interstitial N at the (131) twin boundary in C54 TiSi2 (one solute atom per 0.73 nm², with a the shortest axis and c the longest) was studied in RPBE (remark: not checked against measurements), where its E$_{seg}$ at the most stable site, relative to a bulk TiSi$_2$ interstitial site (negative = bound) equals -0.96 eV.

Within DFT (PBEsol), interstitial B at the coincidence interface of C54 TiSi2(001) with Si-terminated 3C-SiC(111) (one solute atom per 0.59 nm², matched at 3:7 surface cells, rotated by 10.7°, SiC strained by 1.6% and 1%, with a the shortest axis and c the longest) (remark: not checked against measurements; an idealized interface, with no sites tried inside the SiC) is found to have an E$_{seg}$ at the most stable site, relative to a bulk TiSi$_2$ interstitial site (negative = bound) of -0.32 eV.